Calculated properties

Within HSE06-D3(BJ)//r²SCAN+rVV10 with a CCSD(T) cluster correction, the etch step (*O)SiF3 + HCl(g) → *OH + SiClF3(g) (HCl breaking the last Si-O back bond; once the site has reacted with 2 HF) on a-SiO2 with 4.1 F atoms/nm² (initial d(Si-F) = 1.56, 1.57, 1.57 Å and d(Si-O) = 1.60 Å at the reacting Si, 1.60 Å bond broken, cell area 1.45 nm²) (remark: r2SCAN+rVV10 missed its lab check on barriers; one patch of a glass that a learned potential made; one site of one small amorphous model; the surface is metastable, as it has a lower form) is found to have an activation barrier (from the adsorbed state) of 1.72 eV, a transition-state energy (relative to the separated reactants) of 1.51 eV, a reverse barrier (from the adsorbed products) of 1.28 eV and an overall barrier (largest rise from any state to a later one, desorption included) of 1.72 eV.